Calculations on AlB2N2P (space group P3m1) (pressurized to 6 GPa) with ωB97X yield a theoretical energy band gap of 5.5 eV.

With r2SCAN, we obtain for HfNiSi2 (space group Pmn21) a ρ of 8.753 g/cm³, a mean nearest-neighbour distance of 2.440 Å, an a of 3.820 Å, a cell parameter along the b axis of 5.666 Å, a unit-cell edge length c of 5.143 Å and an average nearest-neighbor distance at the 10-coordinate Hf site of 2.810 Å.

Calculations on La3Ru2Ge3 (space group C2/m) with PBEsol+DMFT yield a largest long-lived d-shell local moment in the paramagnetic state of 0.064 Bohr magnetons, a maximum short-time (τ = 0) d-shell moment of 1.474 Bohr magnetons and a mass enhancement m*/m of 1.056.

Calculations on rock-salt yttrium monoselenide (space group Fm-3m) (uniaxial strain ε = +0.8% along [001]) with M06-SX yield a DOS near E_F (about ±0.2 eV) of 0.401 states/eV per atom, a mean Fermi velocity ⟨v_F⟩ of 10.55 10⁵ m/s, an E_strain of 0.826 meV atom⁻¹ and a tension-positive uniaxial stress of 1.500 GPa.

Calculations on Tl2NbBr2I4 (space group I4/mmm) with vdW-DF3-opt2 yield a theoretical energy band gap of 0.0 eV.

With optPBE-vdW, we obtain for FeMn2Pt3 (space group P3m1) (remark: not the ground state) a theoretical energy band gap of 0.0 eV.

Calculations on NbMn2Te6 (space group C2/m) with r²SCAN+rVV10 yield a total magnetic moment per atom of 0.5 μB per atom.

With LDA, we obtain for BiGaO2S (space group P4mm) a m_h* (harmonic average over directions) of 0.645 m₀, a Hill-averaged shear modulus G_H of 46.21 GPa, a Hill Young's modulus E_H of 121.7 GPa, a C11 of 190.3 GPa and a C12 of 126.7 GPa.